Calculated properties

| Compound | Case | Method | Remark | Molybdenum 3d5/2 electron binding energy below the Fermi level after calibration against a single experimental peak [eV] | Mo 3d5/2 BE shift from the substrate signal [eV] | Mo 3d5/2 XPS shift due to initial-state effects, measured from the substrate's own peak [eV] | Final-state (screening) contribution to the Mo 3d5/2 binding energy shift from the substrate line [eV] |
|---|---|---|---|---|---|---|---|
| bare (110)-oriented molybdenum surface | surface Mo atom (bonded to 10 Mo, and to C and F of the adsorbate; level with the adsorbate-free surface's top heavy atom; one of 3 alike) beside reacted hexafluorobutadiene (split into C4F4 (on Mo) and 2 × F (on Mo)), coverage = 0.89/nm2 | r²SCAN ΔSCF on r²SCAN+rVV10 geometries | its lab check passed, but had no case like this; other products may be lower | 227.87 | -0.02 | 0.15 | -0.17 |